{"formula": "tetragonal Ca1 Ga4", "sg": "I4/mmm", "case": "r2SCAN-optimized geometry", "xc": "LAK", "ρλ along the a axis at constant λ [×10⁻¹⁶ Ω m²]": 16.4, "(ρ₀λ)_c, constant mean free path [×10⁻¹⁶ Ω m²]": 51.8, "product of bulk resistivity and electron mean free path ρ0λ (constant λ, conductivity averaged over directions) [×10⁻¹⁶ Ω m²]": 21.2}
{"formula": "hexagonal Pb3 Sn1 Zr5", "sg": "P63/mcm", "case": "r2SCAN-optimized geometry", "xc": "r²SCAN with spin–orbit coupling", "ρλ along the a axis at constant λ [×10⁻¹⁶ Ω m²]": 34.3, "(ρ₀λ)_c, constant mean free path [×10⁻¹⁶ Ω m²]": 16.5, "product of bulk resistivity and electron mean free path ρ0λ (constant λ, conductivity averaged over directions) [×10⁻¹⁶ Ω m²]": 25.2}